Simulation summary

bare TiN(100), reaction Ru(tmm)(CO)3 → Ru(tmm)(CO)2* + CO* (Ru(tmm)(CO)3 = tricarbonyl(trimethylenemethane)ruthenium) at a full inhibitor layer of butylphosphonic acid (bound by BuPO3H2 → PC4H10O3* + ½ H2; 5.6 per nm²), 1.78 nm² cell / r2SCAN+rVV10 (remark: not checked against measurements; a surface atom is drawn up, over an unknown barrier; from a constrained structure, not a true saddle; its electronic state is in doubt) / transition-state energy (relative to the separated reactants): 10.13 eV / activation barrier (from the adsorbed state): 10.49 eV / shift of the transition-state energy by the inhibitor (inhibited less uninhibited surface, each at its best site): 10.90 eV
bare (111) face of copper, reaction HfCp(NMe2)3 → Hf(C5H5)(NMe2)2* + NMe2* (HfCp(NMe2)3 = (cyclopentadienyl)tris(dimethylamido)hafnium) at a full inhibitor layer of butyl(dimethylamino)dimethylsilane (bound by SiMe2(nBu)(NMe2) → SiC8H20N* + ½ H2; 1.3 per nm²), surface cell area 1.48 nm² / rev-vdW-DF2//r2SCAN+rVV10 (remark: not checked against measurements; the inhibitors move aside, over an unknown barrier) / transition-state energy (relative to the separated reactants): 1.00 eV / activation barrier (from the adsorbed state): 1.79 eV / shift of the transition-state energy by the inhibitor (inhibited less uninhibited surface, each at its best site): 1.19 eV / reaction energy (from the separated reactants to the adsorbed products): 0.85 eV
bare W(110), reaction Mo(CO)6 → Mo(CO)5* + CO* at a full inhibitor layer of 3-hexyne (bound by hexyne → C6H9* + ½ H2; 3.4 per nm²), 1.48 nm² cell / rev-vdW-DF2//r2SCAN+rVV10 (remark: not checked against measurements; a structure isn't fully relaxed; from a constrained structure, not a true saddle) / transition-state energy (relative to the separated reactants): 2.07 eV / activation barrier (from the adsorbed state): 2.43 eV / shift of the transition-state energy by the inhibitor (inhibited less uninhibited surface, each at its best site): 6.92 eV
non-crystalline SiO$_2$ with 4.1 surface OH groups per square nanometer, reaction O-H* + HfCp(NMe2)3 → O-Hf(C5H5)(NMe2)2* + HNMe2 (HfCp(NMe2)3 = (cyclopentadienyl)tris(dimethylamido)hafnium) at a full inhibitor layer of trimethoxy(phenyl)silane (bound by SiPh(OMe)3 + H* → SiC8H11O2* + CH4O; 2.1 per nm²), less one molecule per cell,, surface cell area 1.45 nm² / r2SCAN+rVV10 (remark: not checked against measurements; one patch of a glass that a learned potential made; the reference layer relaxed to a lower form; the slab has a lower form) / transition-state energy (relative to the separated reactants): -0.84 eV / activation barrier (from the adsorbed state): 0.25 eV / shift of the transition-state energy by the inhibitor (inhibited less uninhibited surface, each at its best site): 0.76 eV / reaction energy (from the separated reactants to the adsorbed products): -1.71 eV / reaction energy (from the separated reactants to the separated products): -1.43 eV
amorphous HfO2 with 6.7 OH per nm², reaction O-[C3H9Si]* + Hf(NMe2)4 → O-Hf(NMe2)3* + [C3H9Si]NMe2 (Hf(NMe2)4 = tetrakis(dimethylamido)hafnium) at a full inhibitor layer of chlorotrimethylsilane (bound by SiMe3Cl + H* → SiC3H9* + HCl; 2.5 per nm²), less one molecule per cell,, 1.19 nm² cell / optB88-vdW//r2SCAN+rVV10 (remark: not checked against measurements; from a constrained structure, not a true saddle; one patch of a glass that a learned potential made; other bonds change too) / transition-state energy (relative to the separated reactants): -0.39 eV / activation barrier (from the adsorbed state): 0.98 eV
amorphous SiCN:H dielectric whose H atomic fraction is 39% (represented by Si$_{36}$N$_{22}$C$_{28}$H$_{54}$), reaction Si-C + H2 → Si-H + H-C of one molecule with one Si-C bond, for one 1.85 Å bond taken as typical, with C (coordinated to 1 H and 3 Si, at 106°, 110° and 116° to the bond) displaced from the attacked Si (coordinated to 1 H, 1 N and 2 C) / r2SCAN+rVV10 (remark: barely checked against measurements; the glass is a bond-switching model; other bonds change too; probably about 0.2 eV too low, to judge by coupled cluster on molecules) / transition-state energy (relative to the free gas and the empty glass): 3.12 eV / activation barrier (from the molecule's lowest state beside the bond): 3.21 eV
amorphous Si$_3$N$_4$ surface with 4.3 NH$_2$ nm⁻² and 4.3 NH nm⁻², reaction N-H* + MoCl5 → N-MoCl4* + HCl at a full inhibitor layer of 2,2,6,6-tetramethyl-3,5-heptanedione (enol) (bound by Hthd + NH2* → C11H19O2* + NH3; 1.7 per nm²), surface cell area 1.16 nm² / optB88-vdW//r2SCAN+rVV10 (remark: not checked against measurements; a higher saddle may lie on the way; from a constrained structure, not a true saddle; its edge-sharing tetrahedra may be unusually reactive; one patch of a glass that a learned potential made; the slab has a lower form) / transition-state energy (relative to the separated reactants): 0.96 eV / shift of the transition-state energy by the inhibitor (inhibited less uninhibited surface, each at its best site): 1.98 eV
non-crystalline Al$_2$O$_3$ with 7.2 surface OH groups per square nanometer, reaction Mo(CO)6 → Mo(CO)5* + CO at a full inhibitor layer of ethanethiol (bound by EtSH + OH* → C2H5S* + H2O; 4.5 per nm²), surface cell area 1.11 nm² / ωB97M-V//r2SCAN+rVV10 (remark: not checked against measurements; from a constrained structure, not a true saddle; one patch of a glass that a learned potential made; the slab has a lower form) / transition-state energy (relative to the separated reactants): 2.24 eV / activation barrier (from the adsorbed state): 2.79 eV
bare (110) face of molybdenum, reaction Mo(NtBu)2(NMe2)2 → Mo(NtBu)(NMe2)2* + NtBu* (Mo(NtBu)2(NMe2)2 = bis(tert-butylimido)bis(dimethylamido)molybdenum) at a full inhibitor layer of bis(dimethylamino)dimethylsilane (bound by SiMe2(NMe2)2 → SiC6H17N2* + ½ H2; 2.0 per nm²), less one molecule per cell,, surface cell area 1.54 nm² / optB88-vdW//r2SCAN+rVV10 (remark: not checked against measurements; an unconfirmed saddle; the inhibitors move aside, over an unknown barrier) / transition-state energy (relative to the separated reactants): -1.30 eV / activation barrier (from the adsorbed state): 0.19 eV / shift of the transition-state energy by the inhibitor (inhibited less uninhibited surface, each at its best site): 2.92 eV
amorphous Si$_2$N$_2$O (1.7 NH$_2$/nm², 3.4 OH/nm², 3.4 NH/nm²), reaction O-[C3H9Si]* + MoCl5 → O-MoCl4* + [C3H9Si]Cl at a full inhibitor layer of (dimethylamino)trimethylsilane (bound by SiMe3(NMe2) + H* → SiC3H9* + C2H7N; 2.5 per nm²), less one molecule per cell,, surface cell area 1.18 nm² / r2SCAN+rVV10 (remark: not checked against measurements; its edge-sharing tetrahedra may be unusually reactive; one patch of a glass that a learned potential made; the slab has a lower form) / transition-state energy (relative to the separated reactants): 1.49 eV / activation barrier (from the adsorbed state): 2.22 eV / reaction energy (from the separated reactants to the separated products): 0.10 eV
bare (0001) face of ruthenium, reaction Hf(NMe2)4 → C8H23HfN4* + H* (by C-H scission; Hf(NMe2)4 = tetrakis(dimethylamido)hafnium) at a full inhibitor layer of acetic acid (bound by AcOH → C2H3O2* + ½ H2; 7.6 per nm²), less one molecule per cell,, surface cell area 1.57 nm² / r2SCAN+rVV10 (remark: not checked against measurements; an unconfirmed saddle) / transition-state energy (relative to the separated reactants): 0.30 eV / activation barrier (from the adsorbed state): 0.91 eV / shift of the transition-state energy by the inhibitor (inhibited less uninhibited surface, each at its best site): 3.87 eV
In$_2$O$_3$ with an amorphous structure, reaction In-O + H2O → In-OH + H-O of one molecule with one In-O bond, single 2.02 Å bond picked for low TS energy, attacked In 6-fold coordinated by O, leaving O 3-fold coordinated by In with its other bonds at 98° and 138° to this one / r2SCAN on r2SCAN+rVV10 geometries (remark: barely checked against measurements; a learned potential made the glass; other bonds change too; probably about 0.2 eV too low, to judge by coupled cluster on molecules; the search is unsure in glasses with a metal; the attacked bond doesn't fully break) / transition-state energy (relative to the free gas and the empty glass): 0.33 eV / activation barrier (from the molecule's lowest state beside the bond): 0.47 eV
bare NiAl(110) slab, reaction [C6H6N]* + Hf(NMe2)4 → NMe2* + [C6H6N]Hf(NMe2)3 (Hf(NMe2)4 = tetrakis(dimethylamido)hafnium) at a full inhibitor layer of aniline (bound by aniline → C6H6N* + ½ H2; 4.3 per nm²), surface cell area 0.92 nm² / rev-vdW-DF2//r2SCAN+rVV10 (remark: not checked against measurements; an inhibitor lifts off the surface, over an unknown barrier; from a constrained structure, not a true saddle; its electronic state is in doubt) / transition-state energy (relative to the separated reactants): 3.97 eV / activation barrier (from the adsorbed state): 4.65 eV
hydroxylated m-ZrO$_2$($\bar{1}$11) with 4.5 bridging OH/nm², reaction O-H* + Ru(EtCp)2 → O-Ru(EtCp)* + EtCpH (Ru(EtCp)2 = bis(ethylcyclopentadienyl)ruthenium) at a full inhibitor layer of butanethiol (bound by BuSH + OH* → C4H9S* + H2O; 3.0 per nm²), less one molecule per cell,, surface cell area 1.33 nm² / optB88-vdW//r2SCAN+rVV10 (remark: not checked against measurements; from a constrained structure, not a true saddle) / transition-state energy (relative to the separated reactants): 1.14 eV / activation barrier (from the adsorbed state): 2.48 eV / shift of the transition-state energy by the inhibitor (inhibited less uninhibited surface, each at its best site): 0.61 eV
non-crystalline InGaZnO$_4$ with 6.9 surface OH groups per square nanometer, reaction O-H* + HfCl4 → O-HfCl3* + HCl at a full inhibitor layer of aniline (bound by aniline + OH* → C6H6N* + H2O; 4.3 per nm²), less one molecule per cell,, surface cell area 1.16 nm² / HSE06-D3(BJ)//r2SCAN+rVV10 (remark: not checked against measurements; from a constrained structure, not a true saddle; one patch of a glass that a learned potential made; the slab has a lower form) / transition-state energy (relative to the separated reactants): -0.29 eV / activation barrier (from the adsorbed state): 1.09 eV / shift of the transition-state energy by the inhibitor (inhibited less uninhibited surface, each at its best site): 1.60 eV
fluorinated β-Ga$_2$O$_3$(010), θ(F) = 11.6 nm⁻², ligand transfer F* + Al(C2H5)3 → C2H5* + AlF(C2H5)2, which hands C2H5 to a top Ga atom (originally bonded to 3 F and 2 O), 1.37 nm² supercell / RPBE//r2SCAN+rVV10 (remark: r2SCAN+rVV10 missed its lab check on barriers; the saddle may be that of another motion; the surface is metastable, as it has a lower form) / transition-state energy (relative to the separated reactants): -0.97 eV / reverse barrier (from the adsorbed products): 0.49 eV / overall barrier (largest rise from any state to a later one, desorption included): 0.15 eV